Calculated properties

Task: estimate the r2SCAN meta-GGA result for Mn₂RhPt (space group No. 139).
Answer: avg. Im ε_inter for λ from 800 to 2500 nm 25

Task: estimate the r2SCAN meta-GGA result for Zr₃Zn₂Al₃ (space group No. 63).
Answer: NN Zn–Al separation 2.46 angstrom and NN Zr–Al separation 2.85 angstrom

Task: estimate the r²SCAN+rVV10 result for MgBi₂ (space group No. 12).
Answer: V/N 28.6 Å^3/atom

Q: What does r2SCAN meta-GGA give for CuInZrS3 (space group Cmcm)?
A: The elastic constant C11 is 115 GPa, the elastic constant C12 is 20.0 GPa, the elastic constant C13 is 15.3 GPa, the elastic constant C22 is 54.1 GPa, the elastic constant C23 is 15.3 GPa and the elastic constant C33 is 140 GPa.

Task: estimate the r2SCAN meta-GGA result for LaZn₂AlSi (space group No. 44).
Answer: average partial charge on lanthanum by Bader partitioning 1.42 e, average partial charge on zinc by Bader partitioning -0.54 e, average partial charge on aluminum by Bader partitioning 1.15 e and average partial charge on silicon by Bader partitioning -1.50 e

Q: What does r2SCAN meta-GGA give for SrZn₆Ga₂ (space group No. 123)?
A: The electric field gradient V_zz at Sr is 1.77 ×10²¹ V/m², the strontium electric field gradient (EFG) asymmetry parameter is 0.00, the absolute value of the nuclear quadrupole coupling constant of strontium is 13.1 MHz, the frequency of the uppermost Sr NQR line is 2.18 MHz, the electric field gradient V_zz at Ga is 4.38 ×10²¹ V/m² and the gallium electric field gradient (EFG) asymmetry parameter is 0.00.

Q: What does HSE06 hybrid DFT give for Cs3Rb3Te2Se4 (space group P-62m)?
A: The calculated energy gap is 1.45 eV.

Q: What does r2SCAN meta-GGA give for Mn₄Fe₂Ga₃ (space group No. 164)?
A: The Drude plasma frequency is 5.33 eV, the r.m.s. Fermi speed is 5.02 ×10⁵ m/s, the ρ_0 × λ is 11.1 ×10⁻¹⁶ Ω m², the ω_p,min is 4.75 eV, the largest principal plasma frequency is 5.59 eV and the product of resistivity and electron mean free path along the most favourable axis is 9.74 ×10⁻¹⁶ Ω m².

Q: What does r²SCAN+rVV10 give for InCl₂F (space group No. 71)?
A: The a-axis electron effective mass is 0.32 m₀, the m_e* along c is 0.52 m₀ and the effective electron mass in the b direction is 0.53 m₀.

Q: What does r2SCAN meta-GGA give for Ca2RuIr3Si4 (space group P-4m2)?
A: The L* is 78, the color coordinate a* is -1, the b* value is 3 and the CIELAB chroma C* is 3.

Task: estimate the r2SCAN meta-GGA result for Au₃Zn₄ (space group No. 166).
Answer: unscreened Drude plasma energy 7.07 eV, minimum unscreened plasma energy over polarizations 5.96 eV, plasmonic quality factor −ε_1/ε_2 at 633 nm 1.8, opaque-surface solar absorptance α_sol 22 %, T_vis of a 10 nm film 33 % and hyperbolic bandwidth 0.00 eV

Task: estimate the r²SCAN+rVV10 result for C18H14ClN3O3 (space group P-1).
Answer: V/N 9.8 Å^3/atom